{"formula": "Pt(111) (clean surface)", "case": "reaction MoCl5 → MoCl4* + Cl* at a full inhibitor layer of acetic acid (bound by AcOH → C2H3O2* + ½ H2; 7.2 per nm²), less one molecule per cell,, slab cell with a surface area of 1.67 nm²", "xc": "r2SCAN+rVV10", "remark": "the inhibitors move aside, over an unknown barrier", "reacting Mo-Cl distance at the transition state [Å]": 3.19, "reacting Cl-Pt distance at the transition state [Å]": 2.28}
{"formula": "NaSn5", "sg": "P-42_1m, No. 113", "case": "relaxed using the r2SCAN functional", "xc": "r2SCAN + SOC + Boltzmann transport with a constant relaxation time", "remark": "the same calculation in r2SCAN missed its lab check on Hall coefficients for a constant mean free path; so anisotropic that a polycrystal's value can lie far from the mean", "ordinary Hall effect (OHE) coefficient in a weak a-axis magnetic field at 295 K (negative for electrons) [×10⁻¹⁰ m³/C]": -7.08, "normal Hall coefficient at 295 K in a weak magnetic field parallel to c (negative for n-type conduction) [×10⁻¹⁰ m³/C]": -0.578, "ordinary RH at 295 K (low-field limit, directional average, negative if electron-like) [×10⁻¹⁰ m³/C]": -4.91}
{"formula": "MoBr3(ads) on Mo3Si(110) with Si termination", "xc": "RPBE//rev-vdW-DF2", "remark": "the same calculation in rev-vdW-DF2 missed its lab check on binding energies", "harmonic-oscillator adsorption free energy at 10 Pa, 200 °C [eV]": -1.31, "harmonic-oscillator adsorption free energy at 10 Pa, 300 °C [eV]": -1.02, "harmonic-oscillator adsorption free energy at 10 Pa, 400 °C [eV]": -0.73}
{"formula": "amorphous HfO2 with 6.7 OH/nm²", "case": "bis(cyclopentadienyl)dimethylhafnium adsorbed on a full inhibitor layer of trimethoxy(propyl)silane (bound by Si(nPr)(OMe)3 + H* → SiC5H13O2* + CH4O; 2.5 per nm²), slab cell with a surface area of 1.19 nm²", "xc": "rev-vdW-DF2//r2SCAN+rVV10", "remark": "not checked against measurements; one patch of a glass that a learned potential made", "energy of molecular adsorption, with negative values meaning bound [eV]": -0.60}
{"formula": "adsorbate-free GaN(10-10) at an in-plane lattice strain of −3.0%", "case": "reaction NH3(g) → NH2* + H* (dissociative adsorption; NH2 goes to the Ga atom and H to the N atom) at two bonded surface atoms (bare Ga and bare N), lateral cell area of 1.24 nm²", "xc": "RPBE//r2SCAN+rVV10", "remark": "not checked against measurements", "adsorption energy before reaction (negative if bound) [eV]": -1.11, "reaction energy from separated reactants to product [eV]": -1.84}
{"formula": "a shorted capacitor of polar (Pca21) Hf0.5Zr0.5O2 (001) between W(110) electrodes", "case": "8 cation planes thick, ordered alloy, bcc W strained to fit the film, abrupt single-domain model, polarization counted from cubic fluorite, with 1 O removed for each outermost cation at its top interface, polarized away from the top interface, planes counted from the interface that the polarization points away from", "xc": "r2SCAN+rVV10", "remark": "not checked against measurements", "out-of-plane polar cation–anion displacement in cation layer 2 [Å]": 0.30, "out-of-plane polar cation–anion displacement in cation layer 3 [Å]": 0.31, "out-of-plane polar cation–anion displacement in cation layer 4 [Å]": 0.31, "out-of-plane polar cation–anion displacement in cation layer 5 [Å]": 0.32, "out-of-plane polar cation–anion displacement in cation layer 6 [Å]": 0.32, "out-of-plane polar cation–anion displacement in cation layer 7 [Å]": 0.32}
{"formula": "Si_i in amorphous Ti42Si8N50", "case": "largest-void insertion with ionic relaxation, mean of the per-site values", "xc": "PBEsol on r2SCAN geometries", "remark": "the same calculation in r2SCAN missed its lab check; a learned potential made the glass; other atoms move most in some hops; the glass settled further at some sites; single hops understate the barrier to diffusion", "minimum single-hop barrier [eV]": 0.87, "transition-state solution energy for the easiest hop, relative to bulk silicon [eV]": 1.03}
{"formula": "HF adsorbed on fluorinated bixbyite Y2O3(111), with 3.1 bridging F per nm²", "case": "coverage 0.52 per nm², intact", "xc": "RPA+rSE@PBEsol//r2SCAN+rVV10", "remark": "not checked against measurements; at best metastable, as a reacted form is lower in r2SCAN+rVV10", "adsorbate binding energy Eb (more negative = stronger binding) [eV]": -1.01}
{"formula": "non-crystalline InGaZnO4 formed by cooling at 3 kelvin per picosecond", "case": "O atom (bonded to 2 In and 1 Ga at 1.85 to 2.20 Å), quenched, defect-free, sample ID 4", "xc": "HSE06 on r2SCAN geometries", "remark": "such values missed their lab check; a learned potential made the glass", "electric quadrupole coupling constant C_Q of the O-17 nucleus [MHz]": 5.50}
{"formula": "an isolated pair of neutral F and Ne atoms", "case": "lowest electronic state found", "xc": "scalar-relativistic r2SCAN", "E(next) − E(lowest) for the electron configurations found at R = 2 Å [eV]": 0.39, "E(next) − E(lowest) for the electron configurations found at R = 2.2 Å [eV]": 0.18, "E(next) − E(lowest) for the electron configurations found at R = 2.4 Å [eV]": 0.08}
{"formula": "AlMe3 adsorbed on fluorinated anatase TiO2(101), with 5.2 terminal F and 5.2 bridging F per nm²", "case": "coverage 0.86 per nm², intact", "xc": "r2SCAN+rVV10", "remark": "the gap nearly closes, so it's sensitive to the cell and method; at best metastable, as a reacted form is lower in r2SCAN+rVV10", "nonlocal correlation contribution to the adsorption energy (dispersion) [eV]": -0.29}
{"formula": "gas-phase dissociation GaEtCl⁻ → GaEt + Cl⁻", "xc": "ωB97M-V//ωB97X-D3(BJ)", "remark": "not checked against measurements", "dissociation energy at 0 K [eV]": 1.29}
{"formula": "SiBr3N(CH3)2(ads) on Mo5Si3(110) with Si termination", "xc": "optB88-vdW//rev-vdW-DF2", "remark": "the same calculation in rev-vdW-DF2 missed its lab check", "adsorption energy ΔE_ads (exothermic negative) [eV]": -0.82, "formation energy with respect to gaseous CH4, NH3, SiH4, HBr and H2 [eV]": -1.89}
{"formula": "clean C54-TiSi2(001)", "case": "surface Si atom (bonded to 4 Ti and 3 Si, and to Ga of the adsorbate; level with the adsorbate-free surface's top heavy atom) beside reacted GaMe3 (split into C2H6Ga (on Si and Ti) and CH3 (on Si and Ti)), surface coverage 0.64 nm⁻²", "xc": "RPBE ΔSCF on r2SCAN+rVV10 geometries", "remark": "its lab check passed, but had no case like this; the thin slab distorts; the surface is metastable, as it has a lower form; other products may be lower", "Si 2p3/2 core-level binding energy (CLBE, Fermi-level reference, aligned to one measured peak) [eV]": 99.08, "Si 2p3/2 binding energy shift relative to the substrate peak [eV]": 0.00}
{"formula": "adsorbate-free Mo(110) surface", "case": "ordered monolayer of the thiol C12H23F3S (R-SH → RS* + ½ H2, R = 12,12,12-trifluorododecyl)", "xc": "optB88-vdW on rev-vdW-DF2 geometries", "remark": "not checked against measurements; a small difference, which magnifies errors", "ΔE_rxn per additional molecule for a coverage change from 3.58 to 4.09 nm⁻² (exothermic if negative) [eV]": -3.9, "ΔE_rxn per additional molecule for a coverage change from 4.09 to 4.77 nm⁻² (exothermic if negative) [eV]": -3.3}
{"formula": "α-quartz silica", "case": "P_Si-B_Si pair, charge +1, spin 1/2, about C1 symmetry, nucleus: Si with 4 O at 1.59 to 1.67 Å, 1.67 Å from the atom with the most spin", "xc": "DFT-HSE06", "N↑ − N↓ in the atom's Voronoi cell [electrons]": -0.004, "atomic s spin population ρs (PAW sphere) [electrons]": -0.002, "p contribution to the site's PAW-sphere spin magnetisation [electrons]": -0.005, "d-projected spin magnetization within the atom's PAW sphere [electrons]": 0.001}
{"formula": "H2O adsorbed on Ge(100)-(2×1), with one H on each dimer atom", "case": "coverage 0.78 per nm², intact", "xc": "r2SCAN+rVV10", "deformation energy of the surface [eV]": 0.01, "molecular deformation energy on adsorption [eV]": 0.00, "interaction energy between the distorted adsorbate and distorted surface [eV]": -0.27, "nonlocal correlation contribution to the adsorption energy (dispersion) [eV]": -0.10, "change in zero-point energy upon adsorption [eV]": 0.04, "harmonic wavenumber of the highest-frequency adsorbate mode [cm⁻¹]": 3844}
{"formula": "one added water molecule (whole or as two hydroxyls) in amorphous In-Zn oxide (In:Zn = 1:3)", "case": "at a site beside a void where it rests at charge 0 as two hydroxyls, with O bonded to Zn at 1.96 Å, Zn at 2.08 Å, Zn at 2.48 Å, and O bonded to Zn at 2.07 Å, In at 2.16 Å, Zn at 2.37 Å, Fermi level at the conduction band minimum, against water vapour", "xc": "DD-PBE0", "remark": "a learned potential made the glass; not checked against measurements, and a related check on crystals missed; without dispersion; one site in one model", "E^f (q = 0) [eV]": -0.79}
{"formula": "pseudomorphic Zr/TiN(111) with a clean, Ti-terminated substrate", "case": "θ = 2 ML", "xc": "r2SCAN+rVV10", "remark": "the slab's magnetism may be an artefact", "electron work function [eV]": 4.44, "minimum interatomic distance between the first monolayer and substrate Ti [Å]": 3.03, "mean Bader charge per first-layer atom [e]": -0.01, "surface-layer spin moment per atom, magnitude, from Hirshfeld analysis [Bohr magnetons]": 0.53, "εd − EF (top layer) [eV]": 1.64}
{"formula": "complexation reaction [Ru(H2O)6]³⁺ + C4H5NO4²⁻ = [Ru(C4H5NO4)(H2O)3]⁺ + 3 H2O in water", "case": "ligand, in any protonation state: iminodiacetate", "xc": "LC-ωPBE-D3(BJ)/SMD//B3LYP-D4 with no outer waters", "remark": "the same calculation in ωB97M-V/SMD missed its lab check; the method's mean absolute error on like measurements is 8.8 log units", "log stability constant (log₁₀ K) at 25 °C": 44.6}
{"formula": "wurtzite Al0.75Sc0.25N co-doped with Mg (8.33% of cation sites) and Zr (8.33% of cation sites)", "case": "fully relaxed, single Al28Sc12Zr4Mg4N48 SQS", "xc": "r2SCAN+rVV10", "remark": "this method missed its lab check", "kt² [%]": 24.4}
{"formula": "ruthenium monosilicide", "sg": "Pm-3m, No. 221", "case": "tensile loading in the [110] direction, uniaxial stress state", "xc": "DFT-r2SCAN", "remark": "past the first instability in r2SCAN", "transverse strain along [001] at 7.5% tensile strain [%]": -0.5, "transverse strain along [001] at 10% tensile strain [%]": -0.6, "transverse strain along [001] at 12.5% tensile strain [%]": -0.7, "transverse strain along [001] at 15% tensile strain [%]": -0.8, "transverse strain along [001] at 17.5% tensile strain [%]": -0.9, "transverse strain along [001] at 20% tensile strain [%]": -0.9}
{"formula": "aqueous cleavage of the Si-O bond of Si(OH)2(O⁻)-OSiH3 (a cluster model of SiO2 in an alkali) by OH⁻", "case": "associative pathway, 3 additional explicit waters, etchant concentration 1 mol/L", "xc": "ωB97M-V/SMD//B3LYP-D4", "remark": "this method missed its lab check; continuum solvation is poor at so high a charge", "Gibbs energy of activation at 25 °C taken as the largest increase from the reactants or any preceding minimum [kJ/mol]": 53.5, "common logarithm of the transition-state theory (TST) rate per bond per second in 1 molar etchant at 25 °C": 3.4, "Eyring log(k2/M⁻¹ s⁻¹) per bond at 25 °C and infinite dilution": 3.4}
{"formula": "w-AlN:In with In at 33.3% of cation sites", "case": "(0001)-oriented film at +3% biaxial strain, single Al32In16N48 special quasirandom structure, monodomain", "xc": "DFT-PBEsol", "remark": "not checked against measurements", "e33 piezoelectric coefficient [C m⁻²]": 1.87, "e31 piezoelectric coefficient [C m⁻²]": -0.43, "e15 piezoelectric coefficient [C m⁻²]": -0.22, "clamped-film piezoelectric coefficient e31,f [C m⁻²]": -1.15}
{"formula": "the reaction RuF5* + AlH3* → AlH3F* + RuF4* on Al-terminated RuAl(100)", "xc": "harmonic transition-state theory on rev-vdW-DF2", "remark": "this method missed its lab check on barriers", "log10(kf/s⁻¹) at 200 °C, per site at unit coverages": 5.1, "log10(kf/s⁻¹) at 300 °C, per site at unit coverages": 6.6, "log10(kf/s⁻¹) at 400 °C, per site at unit coverages": 7.6, "common logarithm of the rate constant of the back reaction in s⁻¹ per site, at 300 °C and unit coverages": -13.5}
{"formula": "OH⁻ formation from SiF(OH) by gas-phase DEA with loss of neutral SiF", "xc": "B2GP-PLYP-D3(BJ)//ωB97X-D3(BJ)", "remark": "not checked against measurements", "0 K thermochemical threshold energy [eV]": 3.72}
{"formula": "otherwise H-saturated Si(110) surface", "case": "band of the symmetric Si-H stretch of SiH3 bonded to Ge (2 modes per cell) at the reacting site after the step Si2H6(g) → SiH3* + SiH3* (at two bonded surface atoms (bare Ge and bare Ge)), A_cell = 1.3 nm²", "xc": "DFT-PBEsol", "remark": "the product may have lower forms", "harmonic vibrational frequency (intensity-weighted average) [cm⁻¹]": 2121}
{"formula": "LaNi2Si", "sg": "R-3m, No. 166", "case": "relaxed using the r2SCAN functional", "xc": "r2SCAN + Boltzmann transport with a constant mean free path", "remark": "not checked against measurements", "orbital magnetoresistance with the field perpendicular to the current (three-axis average, field × mean free path = 100 T nm) [%]": 1.0, "orbital magnetoresistance with the field perpendicular to the current (three-axis average, field × mean free path = 1000 T nm) [%]": 24, "orbital Δρ/ρ (B ∥ I, three-axis average, Bℓ = 100 T nm) [%]": 0.52, "orbital Δρ/ρ (B ∥ I, three-axis average, Bℓ = 1000 T nm) [%]": 14}
{"formula": "isolated neutral In–W diatomic system", "case": "lowest-lying state found, measured from the free-atom dissociation limit", "xc": "scalar-relativistic ωB97M-V", "remark": "not checked against measurements", "interaction energy ΔE_int at 0.4 Å [eV]": 8046.8, "interaction energy ΔE_int at 0.45 Å [eV]": 5549.6, "interaction energy ΔE_int at 0.5 Å [eV]": 3939.2, "interaction energy ΔE_int at 0.6 Å [eV]": 2140.9, "interaction energy ΔE_int at 0.7 Å [eV]": 1226.4, "interaction energy ΔE_int at 0.8 Å [eV]": 719.2}
{"formula": "zinc-blende boron arsenide", "case": "point defect Ni_B", "xc": "DFT-HSE06", "remark": "this method missed its lab check", "most positive stable charge state [e]": 1}
{"formula": "intralayer S_i in freestanding 1L-WS2 (2H, biaxial strain ε = −2%)", "xc": "dielectric-dependent range-separated hybrid r2SCAN", "remark": "a further charge may be stable; a charge is only barely stable", "q at EF = E_VBM + Eg/2 [e]": 0.00, "maximum stable charge state [e]": 2, "lowest accessible stable charge state q [e]": -1}
{"formula": "reaction Ru(dmbd)(CO)2* → Ru(CO)2* + dmbd* on Ru(0001)", "case": "dmbd: 2,3-dimethylbutadiene", "xc": "r2SCAN+rVV10//rev-vdW-DF2", "remark": "the same calculation in rev-vdW-DF2 missed its lab check; an earlier saddle may be higher; only an estimate, as no saddle converged", "activation energy (Ea) relative to the adsorbed reactant state [eV]": 1.35}